Computed values

DFT-PBEsol gives zinc metasilicate (R3c, No. 161) a theoretical band gap of 3.7 eV.

vdW-DF3-opt2 gives a zinc-on-copper substitution in orthorhombic copper germanium selenide (with 10% zinc) a density of states within about 0.4 eV of the Fermi energy of 0.194 states/eV per atom.